formula; symmetry; functional; maximum local magnetic moment [μB]; volume magnetization μ_0M [T]
CuVF₆; P1̄; r2SCAN; 0.75; 0.00